ion-pair production in the gas phase (e + Ni(CO)2 → CO⁺ + Ni(CO)⁻ + e) by CCSD(T)//ωB97X-D3(BJ) (remark: not checked against measurements) -> thermochemical threshold at 0 K 15.14 eV